Simulation summary

HSE12s gives Sc3InN4 (Pm-3m) (at 7.5 GPa) a calculated band-gap energy of 1.5 eV.
DFT (r2SCAN) predicts that ordered Sc0.4In0.4Al0.2N (R-3m) (under 4.5 GPa pressure) has a calculated band-gap energy of 1.8 eV.
HISS predicts that ordered In0.2Ga0.8As (R3m) has a calculated band-gap energy of 1.2 eV. As measured, In0.2Ga0.8As (alloy, F-43m) has a band gap of 1.13 eV (film, 300 K, direct, epitaxial single crystal on (100) GaAs, n = 1e17 to 1e18 cm-3, electroreflectance).
LAK gives Au1 O2 Sc1 (P63/mmc) a calculated band-gap energy of 2.4 eV.
r²SCAN+rVV10 predicts that SnVS4 (R3m) (on the lattice of SnMoS4) has a calculated band-gap energy of 0.0 eV.
hybrid DFT (HSE06) predicts that Mg1 Ni2 Ta1 (P4/mmm) has a calculated band-gap energy of 0.0 eV.
DD-RSH-CAM+SOC gives Ir1 P1 Sb1 (P21/c) ((001)-plane biaxial strain: +3%) a calculated band-gap energy of 0.9 eV.
HISS predicts that O5 V1 W1 (Amm2) (lattice fixed to that of RuWO5) (remark: doubtful) has a calculated band-gap energy of 1.1 eV.
evGW0@PBEsol gives F4 La2 O2 Sr1 (I4/mmm) a calculated band-gap energy of 5.6 eV.
evGW0@r²SCAN gives Ba2AuSb (Fm-3m) a calculated band-gap energy of 1.2 eV.
LAK predicts that In1 Mg3 N1 (Pm-3m) has a calculated band-gap energy of 0.0 eV.
evGW0@r²SCAN predicts that Ba2 O7 Ta2 (Imma) (applied [001]–[010] shear of +3.6%) has a calculated band-gap energy of 4.8 eV.
DFT (LDA) gives O12 Pb3 Sn5 (P1) a calculated band-gap energy of 0.4 eV.
PBEsol+D3(BJ) gives SrZn2As2 (P-3m1) a calculated band-gap energy of 0.3 eV.
DFT (r2SCAN) gives ordered In0.4Al0.6As0.6P0.4 (Imm2) (under 6 GPa pressure) a calculated band-gap energy of 1.5 eV.
r²SCAN+SOC predicts that Mo1 Si2 Ta3 (Fmm2) has a calculated band-gap energy of 0.0 eV.
DFT (LDA) predicts that MoAl3 (P4/mmm) has a calculated band-gap energy of 0.0 eV. Experimentally, MoAl3 (phase not stated) has a band gap of 0 eV (metallic, no gap).
hybrid DFT (HSE06) predicts that C1 Ga4 N2 O1 (I-42m) (lattice fixed to that of Al4CN2O) has a calculated band-gap energy of 3.3 eV.
hybrid DFT (HSE06) predicts that Nb1 Ni1 Si1 (P-62m) has a calculated band-gap energy of 0.0 eV.
r²SCAN+rVV10 predicts that MgInSc2Ni (Cmcm) has a calculated band-gap energy of 0.0 eV.
SG4 predicts that MgLa3O (Pm-3m) has a calculated band-gap energy of 0.0 eV.
HSE06+D3 gives Ag1 C1 N1 O1 (P21/m) (under uniaxial strain of -1.5% in the [100] direction) a calculated band-gap energy of 4.5 eV.
SOGGA gives ordered AgGaSe1.5Te0.5 (C2) a calculated band-gap energy of 0.3 eV.
hybrid DFT (HSE06) predicts that Ba1 Ge1 N2 (P4/nmm) has a calculated band-gap energy of 0.0 eV.